First-principles data

Ce4CS3 (P2/c) by DFT (r2SCAN) => volume 23.3 Å³/atom
Al3Li4Ge3O12Br (P-43n) by hybrid DFT (HSE06) => calculated least direct gap 5.31 eV, calculated band gap with spin-orbit coupling 5.17 eV, calculated least direct gap with spin-orbit coupling 5.17 eV
Be2UBa2P4 (C2/m) by DFT (r2SCAN) => states at Fermi level with spin-orbit coupling 0.20 per eV per atom
Al2Cu3Sc (P63/mmc) by DFT (r2SCAN) => mean Bader charge (Sc) 1.57 e, mean Bader charge (Cu) -1.39 e, mean Bader charge (Al) 1.30 e
SnFeHf10Sb4 (I422) by DFT (r2SCAN) => volume 21.0 Å³/atom
PdCa3Ba (I4mm) by r²SCAN+rVV10 => quadrupole coupling size (Pd) 54.7 MHz, highest NQR line (Pd) 16.4 MHz
Hf2ON2 (P1) by DFT (r2SCAN) => cohesive energy with spin-orbit coupling 7.36 eV/atom
Na3TlP2O8 (C2/m) by DFT (r2SCAN) => distance to the next valence band 0.19 eV
CsCr(SeO4)2 (P-3) by DFT (r2SCAN) => nearest neighbours (Se–O) 1.62 Å, nearest neighbours (Cr–O) 1.97 Å, nearest neighbours (Cs–O) 3.13 Å
Fe2Cs3Br9 (P63/mmc) by r²SCAN+U+rVV10 shifted to the HSE06 gap => refractive index at long wavelengths 1.99, electronic permittivity 3.96, refractive index at 589 nm 2.16, birefringence at long wavelengths 0.009, birefringence at 589 nm 0.017, onset of direct absorption at 1 per μm 2.61 eV
PdNi3TiZrHfAs4 (Pm) by DFT (r2SCAN) => electrons per atom (filled shells, Hf 5d) 3.1, band centre from the Fermi level (filled shells, Hf 5d) -3.23 eV, electrons per atom (filled shells, Zr 4d) 3.2, band centre from the Fermi level (filled shells, Zr 4d) -3.01 eV, electrons per atom (filled shells, Ti 3d) 3.0, band centre from the Fermi level (filled shells, Ti 3d) -2.32 eV
Ru2PbLiO8 (C2/m) by DFT (r2SCAN) => field gradient Vzz (Ru) 2.09 ×10²¹ V/m², field gradient's asymmetry (Ru) 0.16, quadrupole coupling size (Ru) 23.3 MHz, highest NQR line (Ru) 6.95 MHz
AlMg2Sr (Cmcm) by DFT (r2SCAN) => mean Bader basin volume (Sr) 22.7 Å³, mean Bader basin volume (Mg) 17.2 Å³, mean Bader basin volume (Al) 53.0 Å³
Cd2BiNaO4 (I-4m2) by DFT (r2SCAN) => energy above hull 58 meV/atom, cohesive energy 3.42 eV/atom, density 7.96 g/cm³, formation energy with spin-orbit coupling -1.251 eV/atom
C12H6N2O2S2 (P21/c) by r²SCAN+rVV10 => electron density of states mass 9.3 m_e, effective density of conduction states at 300 K 7.1e+20 per cm³, distance to the next conduction band 0.00 eV, hole mass 8.4 m_e, hole density of states mass 13 m_e, effective density of valence states at 300 K 1.2e+21 per cm³
Nb3O7F (Cm) by DFT (r2SCAN) => distance to the next valence band 0.08 eV